Q: What does PBEsol ΔSCF on r2SCAN+rVV10 geometries give for a surface Ru atom (bonded to 6 Al and 4 Ru, and to Zn of the adsorbate; 0.1 Å above the adsorbate-free surface's top heavy atom; one of 2 alike) beside intact adsorbed ZnMe2 on bare RuAl(110) surface (areal coverage of 1.00 per square nanometer) (remark: its lab check passed, but had no case like this; at best metastable, as a reacted form is lower)?
A: The core-level Ru 3d5/2 binding-energy shift (relative to the substrate's own line) is 0.13 eV.